Calculated properties

formula & space group & system & functional & remark & specific surface energy [J m⁻²] \\
\hline
dinickel silicide (Ni2Si) & P-3m1 & (01-12) surface, without spin polarization & r2SCAN & perhaps lowered by a distortion & 1.71 \\